Calculated properties

[DD-PBE0 on r2SCAN geometries] interstitially incorporated Cu in amorphous La2Hf2O7, total charge -1, EF halfway between the band edges, sample mean over cells with the metal at each cell's lowest-energy site (remark: not checked against measurements; a learned potential made the glass): solution energy (against a free Cu atom) = -0.01 eV
[r2SCAN meta-GGA] extra Mg atom in densified amorphous SiO2, total charge +2, EF halfway between the band edges, sample mean over cells with the metal at each cell's lowest-energy site (remark: not checked against measurements; the glass is a bond-switching model): solution energy (against bulk Mg) = -0.57 eV, solution energy (against a free Mg atom) = -2.28 eV